First-principles data

Bi2Se3 (Pnma) | DFT-PBEsol (remark: doubtful) | hole effective mass m_h* harmonically averaged over directions: 0.329 m0 [measured: Bi2Se3 (R-3m): hole mass 0.12 m_e]
h-BN (P63/mmc), +3% biaxial strain in the (0001) plane, other dimensions held | vdW-DF (remark: doubtful) | hole effective mass m_h* harmonically averaged over directions: 1.101 m0
Pb2ZrTiO6 (P4/mmm), P = 3 GPa | DFT (r2SCAN) | hole effective mass m_h* harmonically averaged over directions: 0.462 m0
Cd3SeTe2 (Imm2), +1.2% shear, axes [010] and [100] | DFT-PBEsol | hole effective mass m_h* harmonically averaged over directions: 0.130 m0 | strain energy per atom: 0.112 meV/atom | τ: 0.107 GPa
Rb6BiAs (P4/mmm), at 6 GPa | r2SCAN+D4+SOC | hole effective mass m_h* harmonically averaged over directions: 0.540 m0
BiIn3O6 (R3), ε_biax = +2.4% in the (11-20) plane, all other strains zero | PW91 (remark: doubtful) | hole effective mass m_h* harmonically averaged over directions: 2.618 m0
K4ZrCO6 (C2), on the lattice of K4TiCO6 | DFT (r2SCAN) | hole effective mass m_h* harmonically averaged over directions: 3.363 m0
Na2TiMoO6 (R3), +1.5% equibiaxial strain in (0001) | rev-vdW-DF2 (remark: doubtful) | hole effective mass m_h* harmonically averaged over directions: 2.504 m0